Calculated properties

Crystal; System; Theory; Mean length of the stretching bonds [Å]
hydroxylated (101) face of α-cristobalite SiO2 with 4.9 OH nm⁻² present as single silanols; "band of the Si-O stretch of OH bonded to Si (mixed with the motion of the slab's own bonds; bend of OH bonded to Si; the higher in wavenumber of 2 such; 6 modes per cell) at the reacting site before the step O-MoOCl3* + H2O → O-MoOCl2(OH)* + HCl (earlier: MoOCl4 binds at O-H and loses Cl as HCl), simulation cell of 1.6 nm²"; rev-vdW-DF2; 1.635